the TaV4Ga3 (100) surface [No. 71] (d_slab = 8.5 Å) was studied in DFT (PBEsol), where its computed bandgap equals 0.0 eV. Within r2SCAN+SOC, Ba2Pd4AuSn3 [P-4m2] is found to have a DOS within ~0.4 eV of EF of 0.514 states/eV per atom. A neutral V vacancy in VCuZn6 [P4/mmm] (32-atom cell, from the pure elements) was studied in hybrid DFT (HSE06) (remark: doubtful: it includes the strain energy of another functional's geometry), where its defect formation energy equals -0.8 eV. A freestanding sheet of Ga2SeS [No. 10] (1 layer thick) was studied in HSE06+D3(BJ), where its computed direct band gap equals 3.131 eV. Within hybrid DFT (HSE06), the Re_{Al} defect (4-fold site) in theta-Al2O3 [No. 12] (doped with 12.5% rhenium) (remark: doubtful: two programs disagree under PBEsol) is found to have a maximum local spin moment of 1.125 Bohr magnetons. Within rMS-RPBEl, the Al5NP3As (100) surface [No. 44] (d_slab = 7.5 Å) is found to have an E_vac − E_VBM of 5.2 eV. Within hybrid DFT (HSE06), Au3Sn3BiSb2 [No. 1] (remark: doubtful: it includes the strain energy of another functional's geometry) is found to have a formation enthalpy of 0.0 eV atom⁻¹. Mo substituting for Pd (site 1 of 2) in PtPd4Se8 [R-3m] (6.25% Mo) was studied in HSE12s, where its DOS within ~0.4 eV of EF equals 0.246 states/eV per atom.